Calculated properties

## Zr(NMe2)4 adsorbed on α-cristobalite SiO2(101) with 4.9 single silanols per nm², coverage 0.61 per nm², reacted: ZrC8H26N4 (with H2 from the surface, on O)
rev-vdW-DF2//r²SCAN+rVV10 results
remark: the same calculation in r2SCAN+rVV10 missed its lab check; other products may be lower
adsorption energy of the reacted state relative to the gas-phase molecule (negative if exothermic): -2.57 eV

## aqueous cleavage of the Si-O bond of SiF2-O in the ring SiF2O(SiH2O)2 (a cluster model of strained SiO2) by HF with H3O⁺, microsolvated by 3 additional H2O, c(preassociated etchant) = 1 mol/L, associative path
ωB97M-V/C-PCM//B3LYP-D4 results
remark: this method missed its lab check
overall free-energy barrier ΔG‡ (25 °C, largest climb from the reactants or any earlier minimum): 84.2 kJ mol⁻¹
log10 of the Eyring rate constant per bond (s⁻¹) at 25 °C and 1 M preassociated etchant: -2.0

## V_O–N complex near the a-SiO₂/a-InGaZnO₄ interface, depth in a-InGaZnO₄ = 3.3 Å, relative to interface 1
HSE06 results
remark: one site in one model; its depth differs with its charge
total spin moment in charge state +3: 0.00 Bohr magnetons
shortest bond distance from the N atom, to a neighbouring O, charge state +3: 1.414 Å
intrinsic atomic orbital (IAO) partial charge of N in charge state +3: -0.17 e

## Pca2_1 Hf₀.₅Zr₀.₅O₂ (001) slab in vacuum (4 cation layers), polar axis along c, alternating Hf/Zr layers, uptake of 2 H₂O per 26 Å² on each face, face polarity labels taken from the as-cut slab
r²SCAN+rVV10 results
remark: not checked against measurements; the film left that phase as it relaxed, and what it became depends on the search
distance between cation planes 1 and 2, counting from the positively polarised side: 2.756 Å
distance between cation planes 2 and 3, counting from the positively polarised side: 2.368 Å
distance between cation planes 3 and 4, counting from the positively polarised side: 2.756 Å

## W (Im-3m), W-site Ag impurity at the mixed dislocation (b = 1/2⟨111⟩, character angle 71°), b = 1/2⟨111⟩, line direction ⟨111⟩, slip plane (110), defect spacing of 8.2 Å along the line
PBEsol results
shortest interatomic distance to Ag in the bulk crystal: 2.77 Å
Löwdin charge of Ag in the bulk: 0.62 e

## GaAs (space group F-43m) doped with 3.4×10²⁰ cm⁻³ Be occupying 1.56% of the Ga sublattice, neutral dopants on a regular lattice, r2SCAN cell of the dopant-free crystal
r²SCAN results
remark: not checked against measurements
computed strain-induced band-gap shift (dopant lattice strain only): 0.036 eV

## N on O's site in amorphous InGaZnO4 of low density (4.75 g/cm³), at an O site originally bonded to Ga at 1.82 Å, In at 2.15 Å, In at 2.16 Å
HSE06 (relaxed in HSE06) results
remark: a learned potential made the glass; not checked against measurements, and a related check on crystals missed; the RPA puts such levels lower in energy; one site in one model
(+1/−1) CTL below the CBM: 1.35 eV

## the gas-phase reaction [GaH2Et]2 → 2 GaH2Et
r²SCAN-D4//PBE0-D3(BJ) results
remark: not checked against measurements
298 K dissociation enthalpy: 117.5 kJ mol⁻¹

## C₂H₆ adsorbate on Rh(111)
detailed balance with unit sticking on r²SCAN+rVV10//rev-vdW-DF2 results
remark: the same calculation in rev-vdW-DF2 missed its lab check on binding energies; the slab's lower magnetic state isn't used
log10 of the desorption rate constant in s⁻¹ at 200 °C: 10.1
log10 of the desorption rate constant in s⁻¹ at 300 °C: 10.7
log10 of the desorption rate constant in s⁻¹ at 400 °C: 11.1

## wurtzite AlN with Ca on 8.33% of the cation sites and Zr on 8.33% of the cation sites, (0001) film at +3% biaxial strain, one quasi-random Al40Ca4Zr4N48 cell
r²SCAN+rVV10 results
theoretical density: 3.392 g/cm^3
effective polar phonon frequency normal to the c axis: 569 cm^-1
ω_eff,∥ of the polar phonons (∥ c): 498 cm^-1

## Si₃₆F₈O₆₈ model of FSG (SiOF) containing 7 atom % F, reaction Si-O + H2O → Si-OH + H-O of one molecule with one Si-O bond, at one 1.63 Å bond picked for a low transition state and for a low product, with the attacked Si bonded to 4 O, and the leaving O to 2 Si at an angle of 123° to the bond, in the product
r²SCAN+rVV10 results
remark: the glass is a bond-switching model
internuclear distance r between the attacked silicon and the leaving oxygen: 3.16 Å
Si(attacked)–O(molecule) distance: 1.64 Å
O–H distance (O from the molecule, H the transferred atom): 1.70 Å
distance between the leaving-group oxygen and the transferring hydrogen: 0.98 Å

## w-GaN:Sc with Sc at 25% of cation sites, located in every other (0001) cation plane, Ga₃₆Sc₁₂N₄₈ cell at its equilibrium lattice parameters
r²SCAN+rVV10 results
remark: not checked against measurements
piezoelectric coupling coefficient kt^2: 4.4 %

## bare TiN(100), bis(ethylcyclopentadienyl)ruthenium adsorbed on a full inhibitor layer of methanethiol (bound by MeSH → CH3S* + ½ H2; 6.2 per nm²), less one molecule per cell,, 1.78 nm² cell, gas at 10 Pa
transition-state theory on r²SCAN+rVV10 results
remark: not checked against measurements; with estimated vibrations
log10(θ) at adsorption-desorption equilibrium for the intact molecule, 250 °C, reactions ignored: -8.7

## EtCOOH adsorbed on hydroxylated α-Al2O3(0001), with 15.3 bridging OH per nm², not dissociated, surface concentration 0.73E14 cm-2
rev-vdW-DF2//r²SCAN+rVV10 results
remark: not checked against measurements
ΔE_ads (negative means binding): -0.97 eV

## baddeleyite-type HfO₂, rhodium interstitial (Rhᵢ), M_tot = 0 μ_B at q = +1, M_tot = 1 μ_B at q = 0
DD-r²SCAN + one-dimensional multiphonon theory with HSE06 coupling results
remark: one charge is never the lowest (negative U); from an extrapolated curve; other routes probably dominate; such values missed their lab check badly, and real capture can be far faster
electron capture cross-section σn at 300 K via direct multiphonon emission, defect charge q = +1 before capture: 4.2e-17 cm²

## single gas-phase pair of neutral B and La atoms, lowest-energy electronic solution found
scalar-relativistic r²SCAN results
energy of the next electron configuration found above the lowest at 0.15 Å separation: 0.20 eV
energy of the next electron configuration found above the lowest at 0.2 Å separation: 0.07 eV
energy of the next electron configuration found above the lowest at 0.25 Å separation: 0.14 eV
energy of the next electron configuration found above the lowest at 0.45 Å separation: 0.82 eV
energy of the next electron configuration found above the lowest at 0.5 Å separation: 0.27 eV
energy of the next electron configuration found above the lowest at 0.7 Å separation: 0.55 eV

## reaction dmbd* + O* → CH3C(CH)C(CH2)CH3* + OH* on Ru(0001), dmbd: 2,3-dimethylbutadiene
rev-vdW-DF2 results
remark: not checked against measurements
reaction energy E_rxn, non-interacting separate adsorbates: 0.31 eV

## elementary step SiClF₂* + * → SiF₂* + Cl* on NiSi₂(111) with Si termination
RPBE//rev-vdW-DF2 results
remark: not checked against measurements
reaction energy E_rxn, non-interacting separate adsorbates: 0.21 eV

## SiCl₄* → SiCl₃* + Cl* on Ni/Si-terminated NiSi(111)
r²SCAN+rVV10//rev-vdW-DF2 results
remark: not checked against measurements
reaction energy E_rxn, non-interacting separate adsorbates: -1.67 eV

## L12 NbRu₃, (111) single crystal, transport along [10-1], fully diffuse surface scattering (p = 0)
r²SCAN + a Boltzmann size-effect model results
remark: not checked against measurements; its bulk resistivity comes from a calculation that missed its lab check
film resistivity ρ at t = 5 nm, T = 295 K: 18.1 uOhm cm
film resistivity ρ at t = 10 nm, T = 295 K: 15.4 uOhm cm
film resistivity ρ at t = 20 nm, T = 295 K: 14.1 uOhm cm

## ZrB₂ (P6/mmm), ruthenium diffusion via vacancies, occupying the Zr lattice site, associated with a missing Zr atom
r²SCAN results
q_Bader(Ru) at the transition state: -0.08 e
Ru magnetic moment at the saddle point: 0.15 Bohr magnetons
relaxation volume at the saddle point: -1.7 Å³
closest Ru-B contact in the saddle-point configuration: 2.30 Å
closest Ru-Zr contact in the saddle-point configuration: 2.61 Å

## decomposition of surface-bound CH₂C(CH)N to surface-bound CH₂CN and CH on silicon-terminated TaSi₂(10-12)
optB88-vdW//rev-vdW-DF2 results
remark: the same calculation in rev-vdW-DF2 missed its lab check
transition-state energy relative to the adsorbed reactant: 0.78 eV

## antipolar orthorhombic (Pbca) HfO2 with Al on 12.5% of the cation sites and compensating vacancies on 3.12% of the O sites, with the dopants filling adjacent cation planes in turn, normal to the polar phase's a axis, Hf₂₈Al₄O₆₂ cell at its equilibrium lattice parameters
r²SCAN+rVV10 results
V/N_cation: 32.16 Å³

## wurtzite GaN (P6₃mc), arsenic at the gallium position (As_Ga), M_tot = 0 μ_B at q = +2, M_tot = 1 μ_B at q = +1
r²SCAN results
remark: one charge is never the lowest (negative U); from an extrapolated curve; such values missed their lab check
E(q = +1, Req of q = +2) − E(q = +1, Req of q = +1): 0.89 eV
Huang–Rhys S of the final charge state +1 after a vertical transition at the geometry of charge state +2: 19

## Si(111), with one H on each top Si atom, etch step (*Si)3Si• + HCl(g) → (*Si)3SiCl + H(g) (the dangling bond taking Cl from HCl), 1.15 nm² cell
rev-vdW-DF2//r²SCAN+rVV10 results
remark: r2SCAN+rVV10 missed its lab check on barriers; semilocal DFT tends to lower or remove radicals' barriers
energy barrier from the adsorbed reactants to the transition state: 0.69 eV
ΔETS vs. isolated reactants: 0.46 eV
energy barrier for the back reaction from the adsorbed product complex: 0.12 eV

## AlMe2(OiPr) adsorbed on bare AlN(10-10), not dissociated, surface concentration 0.59E14 cm-2
r²SCAN+rVV10 results
remark: at best metastable, as a reacted form is lower in r2SCAN+rVV10
length of the shortest adsorbate-to-surface Al-N bond: 1.91 Å
length of the shortest adsorbate-to-surface O-Al bond: 1.81 Å
largest adsorption-induced change in Al-O bond length: 0.203 Å
largest adsorption-induced change in C-O bond length: 0.036 Å
largest adsorption-induced change in Al-C bond length: 0.033 Å

## Ga₂O₃ in the amorphous state, O atom (neighbours Ga at 1.83 Å (which has 3 O), Ga at 1.88 Å (5 O), Ga at 1.98 Å (5 O); 2.91 Å from the defect) at an O vacancy (charge +1; the missing O was bonded to 3 Ga; nearest metals Ga at 1.9 Å, Ga at 2.2 Å, Ga at 2.6 Å, Ga at 2.7 Å and Ga at 2.9 Å)
HSE06 on r²SCAN geometries results
remark: not checked against measurements; a learned potential made the glass; this form is never the stable one in HSE06
¹⁷O Fermi contact term: -38.9 MHz
¹⁷O hyperfine coupling Axx (smallest-magnitude principal value): -25.9 MHz
¹⁷O hyperfine tensor eigenvalue of second-largest magnitude: -26.2 MHz
¹⁷O hyperfine coupling Azz (largest-magnitude principal value): -64.5 MHz

## Si₃₂P₄O₇₄ supercell representing PSG with Si/P = 8, reaction P-O + HCl → P-Cl + H-O of one molecule with one P-O bond, one site chosen for a low-lying TS, d(P–O) = 1.6 Å, ∠P–O–P = 133°, 4 O on the attacked P, 2 P on the leaving O
r²SCAN+rVV10 results
remark: the glass is a bond-switching model; other bonds change too; the highest of 2 saddles; rough, as the saddle's unstable mode wasn't resolved; a higher saddle may lie on the way
zero-point energy correction to the transition-state energy relative to the free gas and the empty glass: 0.12 eV

## the gas-phase protolysis Co(CH2CHCH2)(CO)3 + CH3OH → Co(CH3O)(CO)3 + CH3CHCH2
transition-state theory with Eckart tunneling on ωB97M-V//ωB97X-D3(BJ) results
remark: this method missed its lab check on rates; needs a change of spin, so may be far slower
log_10 Pr (reaction probability per collision, triplet path, HPL, 100 °C): -16.6
log_10 Pr (reaction probability per collision, triplet path, HPL, 200 °C): -13.8
log_10 Pr (reaction probability per collision, triplet path, HPL, 300 °C): -11.9
log_10 Pr (reaction probability per collision, triplet path, HPL, 400 °C): -10.6

## cubic BAs (F-43m), carbon interstitial (Cᵢ), q = +1, S = 1/2, n_def = 1 × 10²⁰ cm⁻³, no scattering by free electrons or holes
r²SCAN + T-matrix and Boltzmann transport results
remark: this method missed its lab check on dopants that give free carriers; leaves out scattering by the defect's spin or reorientation
mode-averaged phonon-defect scattering rate at ν = 1.5 THz: 0.70 ns⁻¹
mode-averaged phonon-defect scattering rate at ν = 2 THz: 2.9 ns⁻¹
mode-averaged phonon-defect scattering rate at ν = 3 THz: 36 ns⁻¹
mode-averaged phonon-defect scattering rate at ν = 4 THz: 93 ns⁻¹
mode-averaged phonon-defect scattering rate at ν = 6 THz: 45 ns⁻¹
mode-averaged phonon-defect scattering rate at ν = 8 THz: 32 ns⁻¹

## second intermediate (IM2) in Si-N bond cleavage by HF(aq) in silicon nitride modeled as the cluster Si(NHSiH₃)₂(OH)-NHSiH₃, 3 further explicit waters, etchant at 1 mol/L, associative path; at this point: adduct
B3LYP-D4/C-PCM results
Si–N(leaving group) distance: 1.998 Å
silicon–fluorine distance in the new bond: 1.728 Å
∠(new ligand–central atom–leaving group): 177 deg

## electron-impact dissociative attachment of AlHBr gas forming AlH and Br⁻
B2GP-PLYP-D3(BJ)//ωB97X-D3(BJ) results
remark: not checked against measurements
thermodynamic threshold energy at 0 K: -0.24 eV